Task: estimate the PBEsol result for Ru/Co2/Pt1 at +0.5% strain.
Answer: strain energy E_strain of the magnet/cap stack 1.26 J/m2

Task: estimate the r²SCAN result for SrNi₂B₂ (space group #139).
Answer: computed bandgap energy 0.00 eV